When the reaction Cl* + Hf(NEtMe)4 → NEtMe* + HfCl(NEtMe)3 (Hf(NEtMe)4 = tetrakis(ethylmethylamido)hafnium) on chlorinated monoclinic HfO₂(-111) slab with a terminal Cl density of 2.3 nm⁻² and a bridging Cl density of 6.9 nm⁻² (cell footprint 1.31 nm²) is calculated with rev-vdW-DF2//r2SCAN+rVV10 (remark: r2SCAN+rVV10 missed its lab check on barriers; includes the strain of a crowded layer), the E_TS − E_IS, with the adsorbed state as initial state (IS) is 1.54 eV and the apparent activation energy relative to the separated reactants is 0.81 eV.